First-principles data

Formula	Space group	Theory	Magnetic moment per atom [μB/atom]
Al2 As4 Ca3	C2/c, monoclinic	DFT (r2SCAN)	0.00
Mo1 Sb2 Ti1 Zr2	P4̄m2, tetragonal	DFT (r2SCAN)	0.00
Y₂C₂HBr	Cm, monoclinic	r²SCAN+rVV10	0.00
Al1 Ta1 Ti2	Fm3̄m, cubic	DFT-PBE	0.00
Ba1 Nb1 O6 Ta1	Pc, monoclinic	r²SCANh	0.00
Cl2 Se3 Si2	Imm2, orthorhombic	r²SCAN+D4	0.00
Al3 Re6 Ti2 V1	Immm, orthorhombic	DFT (r2SCAN)	0.00
H1 La1 Ni1 Si1	P3m1, trigonal	DFT (r2SCAN)	0.00